When double perovskite Ba2ZnMoO6 is calculated with r2SCAN meta-GGA, the density is 6.62 g/cm3, the ΔE vs. competing phases is -6 meV/atom and the cohesive energy of the solid is 5.41 eV atom⁻¹.

When ZrNb3C4 in R-3m is calculated with DFT (PBEsol), the density is 7.61 g/cm3, the ΔE vs. competing phases is 13 meV/atom and the total density of states (TDOS) at E_F is 0.34 per eV per atom.

We ran r2SCAN+U on Ni8Sn7V(BO3)16 in R-3 and found that its density is 5.07 g/cm3 and its ΔE vs. competing phases is 4 meV/atom.

We ran r2SCAN meta-GGA on Hg2TeO5 in C2/c and found that its density is 9.41 g/cm3, its ΔE vs. competing phases is 39 meV/atom and its cohesive energy of the solid is 2.88 eV atom⁻¹.

When MoCrP2 in Pmn21 is calculated with r2SCAN meta-GGA, the density is 6.20 g/cm3, the ΔE vs. competing phases is 82 meV/atom, the cohesive energy of the solid is 4.53 eV atom⁻¹ and the total density of states (TDOS) at E_F is 0.51 per eV per atom.

When KAg2AsSe4 in I-42m is calculated with r2SCAN+rVV10, the density is 5.10 g/cm3, the ΔE vs. competing phases is 17 meV/atom and the cohesive energy of the solid is 3.03 eV atom⁻¹.

We ran optB86b-vdW on RbInO in C2/m and found that its density is 4.86 g/cm3 and its ΔE vs. competing phases is -4 meV/atom.

We ran r2SCAN meta-GGA on Hf3Ir2In3 in P-62m and found that its density is 13.32 g/cm3, its ΔE vs. competing phases is -54 meV/atom, its cohesive energy of the solid is 5.76 eV atom⁻¹ and its total density of states (TDOS) at E_F is 0.30 per eV per atom.